amorphous In-Ga mixed oxide with a molar In-to-Ga ratio of 1:2, Ga atom (bonded to 4 O at 1.82 to 1.89 Å), defect-free, quenched sample 3 by r2SCAN with semicore states (remark: such values missed their lab check; a learned potential made the glass) → C_Q(⁷¹Ga) 22.2 MHz
InSb:Si (F-43m, N_Si = 9.0×10²⁰ cm⁻³, 6.25% of In sites), periodic array of neutral dopants, at the undoped r2SCAN+rVV10 lattice, no spin-orbit coupling by HSE06 on r2SCAN geometries (remark: not checked against measurements) → M_rms·V_cell for dopant scattering of electrons (q = 0.96 Å⁻¹, states 0.72 eV from Ec) 89 eV Å³
TiF4 adsorbed on Al-terminated γ-TiAl(110) precovered with 8.8 CH3 per nm², 1.37 nm² cell by RPBE//rev-vdW-DF2 (remark: the same calculation in rev-vdW-DF2 missed its lab check on clean surfaces; the surface itself rearranges; the layer rearranges into a higher form than its reference, and a lower one may exist; the layer has a lower arrangement that the search missed; the search may have missed a lower arrangement of the layer; may include a further rebuilding of the surface; the layer is metastable) → binding energy to the surface (negative if bound) 0.28 eV, adsorption energy difference from the bare surface (positive if weaker) 1.77 eV
HfF(ad) + H(ad) → Hf(ad) + HF(ad) on Hf/N-terminated HfN(100) by harmonic transition-state theory on optB88-vdW//rev-vdW-DF2 (remark: the same calculation in rev-vdW-DF2 missed its lab check on barriers; freeing the products takes more than this barrier; a lower minimum lies just before the saddle; only an estimate, as no saddle converged; a reactant or product has no intact minimum) → common logarithm of the rate constant of the forward reaction in s⁻¹ per site, at 200 °C and unit coverages -16.9, common logarithm of the rate constant of the forward reaction in s⁻¹ per site, at 300 °C and unit coverages -11.8, common logarithm of the rate constant of the forward reaction in s⁻¹ per site, at 400 °C and unit coverages -8.2
a-SiC:H with 42 at.% H (modeled as Si₄₀C₄₄H₆₀), reaction Si-CH3 + H2S → Si-SH + CH4 of one molecule with one Si-CH3 bond, mean over 3 typical bonds by r2SCAN on r2SCAN+rVV10 geometries (remark: barely checked against measurements; the glass is a bond-switching model; probably about 0.2 eV too low, to judge by coupled cluster on molecules) → transition state energy ETS (referenced to the free gas and pristine glass) 2.78 eV, barrier height from the molecule's lowest-energy configuration adjacent to the bond 1.99 eV
amorphous In-Zn mixed oxide with a molar In-to-Zn ratio of 1:5, In atom (bonded to 5 O at 2.07 to 2.32 Å), defect-free, quenched sample 4 by LAK on r2SCAN geometries (remark: such values missed their lab check, which had only other elements; a learned potential made the glass) → QCC C_Q for In-115 -274 MHz
reaction of adsorbed Ir(acac) with adsorbed O to give adsorbed Ir and adsorbed CH₃C(O)₂CHC(CH₃)O on Ir(100), acac: acetylacetonate by harmonic transition-state theory on RPBE//rev-vdW-DF2 → common logarithm of the rate constant of the forward reaction in s⁻¹ per site, at 200 °C and unit coverages -4.1, common logarithm of the rate constant of the forward reaction in s⁻¹ per site, at 300 °C and unit coverages -1.0, common logarithm of the rate constant of the forward reaction in s⁻¹ per site, at 400 °C and unit coverages 1.1, log10(k_rev/s⁻¹) at 300 °C, per site at unit coverages 5.0
bare (0001)-oriented ruthenium surface, C atom (bonded to 3 H and B, and to Ru of the surface; one of 3 alike) of intact adsorbed BMe3, coverage 0.99 per nm² by RPBE ΔSCF on r2SCAN+rVV10 geometries (remark: not checked against measurements) → core-level C 1s binding-energy shift (relative to C bonded to 3 H and B in gaseous BMe3, after adding the adsorbate-free surface's work function) -1.30 eV
amorphous Ga-Zn oxide (Ga:Zn = 2:1), O atom (bonded to 3 Ga; 3.85 Å from the defect) at interstitial H (charge +1; as a hydroxyl; nearest metals Ga at 2.3 Å, Ga at 2.5 Å, Ga at 2.5 Å, Ga at 2.7 Å and Zn at 2.8 Å) by DFT-r2SCAN (remark: not checked against measurements; a learned potential made the glass; includes a lasting rearrangement of the glass; without the cell's charged background, about 0.2 eV higher per unit of positive charge; with the core hole its sign may differ) → ΔEB(O 1s, initial state) with respect to the pristine-film O average 0.16 eV, O 1s BE shift (initial state only, same atom, defective minus pristine) 0.18 eV
rutile TiO₂ (P4₂/mnm), Zn_Ti, net spin 0 μB at charge 0 and 1 μB at charge -1, in a metastable form at charge -1 by HISS (remark: one charge is never the lowest (negative U); depends on the cell's size; this method missed its lab check) → (0/1-) acceptor level above the valence band 3.34 eV, (0/1-) acceptor level below the conduction band 0.81 eV
TiC (Fm3̄m), Hf_Ti, rich limits set by the pure elements or spontaneous vacancies, ignoring other compounds by DFT-r2SCAN (remark: not checked against measurements) → solution energy of Hf under Ti-rich conditions, relative to bulk Hf -1.01 eV, solution energy of Hf under C-rich conditions, relative to bulk Hf -1.81 eV
C_O + H near the interface of amorphous Al₂O₃ on amorphous InGa₃Zn₂O₈, 1.0 Å into the amorphous InGa3Zn2O8 from interface 1 by HISS (remark: one site in one model; one charge is only metastable; the passivant doesn't stay bonded at the defect; includes a wider rearrangement of the stack; an unsure charge correction; its depth differs with its charge; the same calculation in HSE06 missed its lab check) → thermodynamic charge-state transition energy (+7/+6) measured from the valence band top of amorphous InGa₃Zn₂O₈ 5.28 eV
wurtzite GaN (P63mc), Ca on Ga's site next to Cd on Ga's site, net spin 0 μB at charge 0 and 1 μB at charge -1 by DFT-HSE06 (remark: the spin is unsure; may be a broken-symmetry spin state; such energies were too low in their lab check) → vertical emission energy for radiative capture of an electron by the defect in charge state 0 2.20 eV, vertical photoionisation energy for hole release from charge state 0 1.02 eV
initially bare W(110), then modified (added Cl: 7.1 per nm²), recoil ejection of WCl from the surface, kick along the outward normal to the group WCl as a whole with ligands that it shared with its neighbours, which has 10 W-W, 1 W-Cl and 2 Cl-W bonds to the surface and whose W lies 1.93 Å below the highest atom, 0.85 nm² cell at 0 K by PBEsol on r2SCAN geometries (remark: the same calculation in r2SCAN missed its lab check on differences between elements' cohesive energies) → frozen-geometry removal energy E_rem of neutral WCl 11.81 eV
amorphous form of Ga₂O₃, O atom (bonded to 3 Ga; 3.14 Å from the defect) at an O vacancy holding one H (charge -1; as H on metal; the missing O was bonded to 3 Ga; nearest metals Ga at 1.5 Å, Ga at 1.8 Å, Ga at 2.2 Å, Ga at 3.3 Å and Ga at 3.4 Å) by DFT-r2SCAN (remark: such values missed their lab check; a learned potential made the glass; metals trap two of the electrons) → ¹⁷O QCC (C_Q) 4.94 MHz, ηQ 0.45
O vacancy near the interface of monoclinic-phase ZrO₂(001) on an amorphous SiO₂ layer, 0.8 Å into the monoclinic ZrO2 from interface 2, at a site bonded to 2 Zr, Fermi level at the VBM of monoclinic ZrO2, against O2 molecules by DFT-HSE06 (remark: one site in one model; not checked against measurements) → E_form(q = +2) -1.75 eV, E_form(q = +1) 2.03 eV, E_form(q = 0) 6.41 eV, E_form(q = -1) 11.48 eV
gaseous RuBr3, name: ruthenium tribromide by binary-encounter-Bethe (BEB) theory on G0W0 levels//ωB97X-D3(BJ) (remark: not checked against measurements) → total cross section for ionization by electron impact at 10 eV 0.0446 Å², total cross section for ionization by electron impact at 12 eV 1.03 Å², total cross section for ionization by electron impact at 15 eV 4.14 Å², total cross section for ionization by electron impact at 20 eV 8.72 Å², total cross section for ionization by electron impact at 30 eV 14.1 Å², total cross section for ionization by electron impact at 50 eV 17.8 Å²
Sb2Te3, recoiling Sb atom, tetradymite structure, bonded to 6 Te, 140-atom cell at 0 K, at r2SCAN+rVV10's lattice, kicked along [-0.49 -0.51 1 -0.26], 24° from pointing at a bonded neighbour, on a line that passes 1.3 Å from the Te atom 2.9 Å ahead by r2SCAN molecular dynamics (remark: not checked against measurements; from the kinematics of one head-on collision with a free atom) → threshold Xe ion energy for any lasting displacement damage 12.5 eV, minimum electron kinetic energy to reach the recoil threshold for any residual lattice damage 474 keV
gas-phase dissociative ionization e⁻ + AlMe2(acac) → AlMe2 + acac⁺ (rearranged) + 2 e⁻, acac: acetylacetonato by CCSD(T)//ωB97X-D3(BJ) (remark: not checked against measurements) → thermochemical threshold Eth(0 K) 14.32 eV
4H-SiC, Y_Si, 4H polytype, quasi-cubic (k) Si site, neutral, 1 unpaired electron, 1e20 defects/cm³ by r2SCAN + T-matrix and Boltzmann transport (remark: this method missed its lab check; leaves out scattering by the defect's spin or reorientation; rough, as its electronic state depends on the k-points) → lattice thermal conductivity perpendicular to the c axis at room temperature 142 W m-1 K-1, κph(300 K) along c 127 W m-1 K-1
hydroxyl-covered (0001) face of alpha-Al₂O₃ bearing 15.3 bridged OH groups per square nanometre, Cl atom (in Cl4Ta; bonded to Ta; accepting an H bond from O; one of 4 alike) of the adsorbed product of the step O-H* + TaCl5 → O-TaCl4* + HCl, coverage 0.73 per nm² by PBEsol ΔSCF on r2SCAN+rVV10 geometries (remark: not checked against measurements; the product may have lower forms) → core-level Cl 2p3/2 binding-energy shift relative to Cl bonded to Ta in gaseous TaCl₅, a mean over 5 such atoms -3.48 eV
hydroxylated monoclinic ZrO2(001), with 7.5 bridging OH per nm², O atom (in C4H13HfN2O; bonded to H and Hf, and to Zr of the surface) of the adsorbed product of the step O-Hf(NMe2)3* + H2O → O-Hf(NMe2)2(OH)* + HNMe2 (earlier: Hf(NMe2)4 binds at O-H and loses NMe2 as HNMe2), coverage 0.93 per nm² by PBEsol ΔSCF on r2SCAN+rVV10 geometries (remark: its lab check passed, but had no case like this; the product may have lower forms) → O 1s binding energy (referenced to the vacuum level of the adsorbate-free surface, calibrated to one measured line) 536.71 eV, O 1s core-level shift with respect to the substrate line 1.58 eV
a single Sn adatom on Pt(111) by transition-state theory on r2SCAN+rVV10 (remark: this method missed its lab check on barriers; the program warned about an electronic state) → k_hop per path along the easiest direction (T = 25 °C) 1.1e+09 s⁻¹, k_hop per path along the easiest direction (T = 100 °C) 4.8e+09 s⁻¹, k_hop per path along the easiest direction (T = 250 °C) 2.6e+10 s⁻¹, k_hop per path along the easiest direction (T = 400 °C) 6.7e+10 s⁻¹
diamond (C), Hᵢ–Sn_C, in its lowest form at each charge by DFT-HSE06 (remark: the pair may not be bound) → relaxation volume in charge state 0 21.1 Å^3, minimum dE_f/dε over defect orientations for biaxial tensile strain in the (001) plane, charge state 0 -1162 meV/%, maximum dE_f/dε over defect orientations for biaxial tensile strain in the (001) plane, charge state 0 -948 meV/%, strain derivative of the defect formation energy for uniaxial stress along [110] (tensile strain positive), charge state 0, minimum over defect orientations -681 meV/%, strain sensitivity of the defect formation energy under [110] uniaxial tensile stress, signed maximum over orientations (q = 0) -469 meV/%
SiH(CH₃)₃(ads) on N(CH₃)₂-precovered Mo(110) with a N(CH₃)₂ areal density of 4.5 × 10^14 cm⁻², 1.12 nm² cell by RPBE//rev-vdW-DF2 (remark: the same calculation in rev-vdW-DF2 missed its lab check on clean surfaces) → binding energy to the surface (negative if bound) 0.21 eV
bare (111)-oriented palladium surface, W atom (in Cl4W; bonded to 4 Cl, and to 4 Pd of the surface) of the adsorbed product of the step WCl5 → WCl4* + Cl*, coverage 0.95 per nm² by r2SCAN on r2SCAN+rVV10 geometries (remark: the product may have lower forms) → ground-state partial charge on W from Bader analysis 1.78 e, atoms-in-molecules (AIM) charge on W with the core vacancy present and its charge counted 1.30 e, adsorbate's uptake of Bader electrons in response to core ionisation (overstates the charge transfer) 1.28
layered hexagonal Zn₀.₆₇Mg₀.₃₃O, held flat, with Sc substituted on 12.5% of cation sites and 6.25% of cation sites left vacant for charge compensation, stress-free, one quasi-random Zn23Mg16Sc6O48 cell by r2SCAN+rVV10 → average QTAIM atomic charge of Zn 1.30 e, average QTAIM atomic charge of Mg 1.74 e, average QTAIM atomic charge of Sc 2.03 e, average QTAIM atomic charge of O -1.46 e
Al₃Sc (Pm3̄m), W on Sc's site at the antiphase boundary on (111), with a shift of 1/2[1-10], relative to its site in the bulk by RPBE on rescaled r2SCAN geometries (VASP) (remark: not checked against measurements; the reference site may not be converged) → E_seg (1.2 Å from the fault midplane, coordinated by 11 Al + 1 Sc) -0.786 eV, segregation energy at a site with 12 aluminum neighbours, 3.5 Å from the fault centre -0.170 eV
Cl loss from SiCl₃F* to give SiCl₂F* and Cl* on the Si-terminated (210) facet of HfSi (axis convention b < c < a) by RPBE//rev-vdW-DF2 (remark: the saddle is mainly another motion than the bond's breaking) → transition-state level on the energy profile, with the gas-phase reactant as zero 0.56 eV
beta-Si₃N₄, Ti_Si–Mg_Si, net spin 0 μB at charge 0 and 1 μB at charge -1, in a metastable form at charge -1 by DFT-HSE06 (remark: one vibration describes it poorly; from an extrapolated curve; such values missed their lab check) → Huang–Rhys factor in charge state 0, starting from the geometry of charge state -1 18
amorphous Ga-Zn mixed oxide with a molar Ga-to-Zn ratio of 5:1, O atom (bonded to 3 Ga; 3.02 Å from the defect) at interstitial H (charge -1; as a hydroxyl; nearest metals Ga at 2.4 Å, Ga at 2.6 Å, Zn at 2.7 Å, Ga at 3.0 Å and Ga at 3.2 Å) by DFT-r2SCAN (remark: not checked against measurements; a learned potential made the glass; metals trap two of the electrons; includes a lasting rearrangement of the glass; without the cell's charged background, about 0.2 eV higher per unit of positive charge; with the core hole its sign may differ) → ΔEB(O 1s, initial state) with respect to the pristine-film O average -0.16 eV, O 1s BE shift (initial state only, same atom, defective minus pristine) -0.43 eV
InP (P6₃mc), wurtzite structure, in tension along [0001], other stresses relaxed by RPBE (remark: the same calculation in r2SCAN missed its lab check) → tensile σ_ideal (first true-stress peak) 9.28 GPa